Within r²SCAN on r²SCAN+rVV10 geometries, the adsorbed product of the step O-WF5* + BEt3 → O-WEtF4* + BEt2F (earlier: WF6 binds at O-H and loses F as HF) on α-cristobalite SiO<sub>2</sub>(101) slab with single (Q3) silanols at a coverage of 4.9 nm⁻² (adsorbed at a surface density of 0.61 × 10¹⁴ per cm²) (remark: the product may have lower forms) is found to have a ΔE<sub>vac</sub> relative to the adsorbate-free surface of 0.08 eV.